compound  system  theory  remark  shortest Cu-O distance (center to ligand) [Å]  longest Cu-O distance (center to ligand) [Å]  smallest O-Cu-O angle [degrees]  largest O-Cu-O angle [degrees]
gaseous Cu(thd)2⁺  triplet, cation of: bis(2,2,6,6-tetramethyl-3,5-heptanedionato)copper  ωB97X-D3(BJ)  a ground state's spin is unsure  1.857  2.006  87  175